First-principles data

Calculations on Li2MoSe4 (Fd-3m) with hybrid DFT (HSE06) yield a calculated bandgap energy of 1.02 eV.
Calculations on Ag2CoSnS4 (I-4) (+1% biaxial strain in the (001) plane, other dimensions held) with r2SCAN+rVV10 yield a calculated bandgap energy of 0.93 eV.